Calculated properties

With r²SCAN, we obtain for monoclinic As1 Ni1 S1 (#14) an absolute value of the nuclear quadrupole coupling constant of arsenic of 148 MHz, a highest nuclear quadrupole resonance frequency of arsenic of 75.6 MHz, an EFG V$_{zz}$ (S) of 7.69 ×10²¹ V/m², an asymmetry parameter of the electric field gradient at S of 0.49, an absolute value of the nuclear quadrupole coupling constant of sulfur of 12.9 MHz and a highest nuclear quadrupole resonance frequency of sulfur of 6.70 MHz.
With r²SCAN, we obtain for hexagonal Cu1 Sb2 Zr6 (#189) an absolute value of the nuclear quadrupole coupling constant of antimony of 40.1 MHz and a highest nuclear quadrupole resonance frequency of antimony of 12.0 MHz.
Calculations on BaCuSn3 (I4mm) with r²SCAN yield an absolute value of the nuclear quadrupole coupling constant of copper of 3.93 MHz and a highest nuclear quadrupole resonance frequency of copper of 1.96 MHz.
With r²SCAN, we obtain for cubic Ba1 Ga1 Ni1 (#198) an absolute value of the nuclear quadrupole coupling constant of nickel of 13.4 MHz, a highest nuclear quadrupole resonance frequency of nickel of 6.71 MHz, an EFG V$_{zz}$ (Ga) of 9.99 ×10²¹ V/m², an asymmetry parameter of the electric field gradient at Ga of 0.00, an absolute value of the nuclear quadrupole coupling constant of gallium of 41.3 MHz and a highest nuclear quadrupole resonance frequency of gallium of 20.6 MHz.
With r2SCAN+rVV10, we obtain for monoclinic Hf1 Nb1 S4 (#10) an absolute value of the nuclear quadrupole coupling constant of niobium of 38.8 MHz and a highest nuclear quadrupole resonance frequency of niobium of 6.37 MHz.
Calculations on hexagonal In3 Ir2 La3 (#189) with r²SCAN yield an absolute value of the nuclear quadrupole coupling constant of indium of 138 MHz and a highest nuclear quadrupole resonance frequency of indium of 22.6 MHz.
Calculations on tetragonal Hf4 Rh3 Ru1 (#139) with r²SCAN yield an absolute value of the nuclear quadrupole coupling constant of ruthenium of 0.983 MHz and a highest nuclear quadrupole resonance frequency of ruthenium of 0.295 MHz.
With r²SCAN, we obtain for TaCo2Pd (P4/mmm) an absolute value of the nuclear quadrupole coupling constant of cobalt of 5.75 MHz, a highest nuclear quadrupole resonance frequency of cobalt of 1.18 MHz, an EFG V$_{zz}$ (Pd) of -2.69 ×10²¹ V/m², an asymmetry parameter of the electric field gradient at Pd of 0.00, an absolute value of the nuclear quadrupole coupling constant of palladium of 42.9 MHz and a highest nuclear quadrupole resonance frequency of palladium of 12.9 MHz.
Calculations on orthorhombic Ca1 O4 Re1 (#60) with r²SCAN yield an absolute value of the nuclear quadrupole coupling constant of rhenium of 476 MHz and a highest nuclear quadrupole resonance frequency of rhenium of 126 MHz.
Calculations on monoclinic Mn1 O4 V1 (#12) with r2SCAN+U yield an absolute value of the nuclear quadrupole coupling constant of vanadium of 4.53 MHz and a highest nuclear quadrupole resonance frequency of vanadium of 0.970 MHz.
Calculations on orthorhombic Gd2 P3 Th1 (#71) with r²SCAN yield an absolute value of the nuclear quadrupole coupling constant of thorium of 175 MHz and a highest nuclear quadrupole resonance frequency of thorium of 50.2 MHz.
With r2SCAN+rVV10, we obtain for tetragonal As1 Eu2 O1 Sb1 Sr2 (#107) an absolute value of the nuclear quadrupole coupling constant of antimony of 46.0 MHz, a highest nuclear quadrupole resonance frequency of antimony of 13.8 MHz, an EFG V$_{zz}$ (As) of -2.79 ×10²¹ V/m², an asymmetry parameter of the electric field gradient at As of 0.00, an absolute value of the nuclear quadrupole coupling constant of arsenic of 21.0 MHz and a highest nuclear quadrupole resonance frequency of arsenic of 10.5 MHz.